Calculated properties

Formula & System & Functional & Remark & Alloy formation energy referenced to the corresponding As$_{2}$Se$_{3}$ and As$_{2}$S$_{3}$ sheets [meV atom⁻¹] \\
\hline
As$_{2}$Se$_{2}$S & freestanding sheet & r²SCAN & doubtful: it includes the strain energy of another functional's geometry & -3.162 \\